According to HSE06, KAgPuCl5 (C2/c, No. 15) has a computed least direct gap of 3.50 eV. At the HSE06 level, OsF6 (Pnma, No. 62) shows a computed least direct gap of 1.66 eV. According to HSE06, SrMnCl5 (C2/c, No. 15) has a computed least direct gap of 2.38 eV. According to HSE06, C7H11ClCuN2O (P-1, No. 2) has a computed least direct gap of 3.88 eV. According to HSE06, NiTiTaO6 (P42nm) has a computed least direct gap of 2.18 eV and a computed band gap with spin-orbit coupling of 2.10 eV. At the HSE06 level, K2RhTe3O12 (R-3m, No. 166) shows a computed least direct gap of 1.85 eV. At the r2SCAN+rVV10 level, SrYCuTe2S (Cmcm, No. 63) shows a computed least direct gap of 1.31 eV and a computed band gap with spin-orbit coupling of 0.67 eV. At the r2SCAN+rVV10 level, KNaCe2Se4 (P2/m, No. 10) shows a computed least direct gap of 0.85 eV. At the r2SCAN level, NpSnF6 (Fm-3m) shows a computed least direct gap of 2.10 eV and a computed band gap with spin-orbit coupling of 1.92 eV. At the HSE06 level, Ag3IrCl2F6 (C2/m) shows a computed least direct gap of 0.54 eV. At the r2SCAN+rVV10 level, C10H9BrN4S (P-1) shows a computed least direct gap of 2.52 eV. At the HSE06 level, K3AuO2 (P4_2/mnm, No. 136) shows a computed least direct gap of 3.61 eV, a computed band gap with spin-orbit coupling of 3.43 eV and a computed least direct gap with spin-orbit coupling of 3.48 eV. According to r2SCAN, MgMnHfSe4 (Imma, No. 74) has a computed least direct gap of 0.41 eV and a computed band gap with spin-orbit coupling of 0.41 eV. According to HSE06, C8H10O8P2U (P2_1/c, No. 14) has a computed least direct gap of 3.04 eV, a computed band gap with spin-orbit coupling of 2.91 eV and a computed least direct gap with spin-orbit coupling of 2.91 eV. According to r2SCAN, Zr3(AsO4)4(O2)2 (P-1, No. 2) has a computed least direct gap of 1.64 eV. According to HSE06, Sr2MnReN4 (Pmmn, No. 59) has a computed least direct gap of 0.80 eV.